Calculated properties

Task: estimate the DFT (PBEsol) result for ordered In0.5Sc0.5N in #164 (P-3m1 order with 25% unlike pairs).
Answer: E − E(P-3m1 order, 50% unlike pairs) -9.859 meV/atom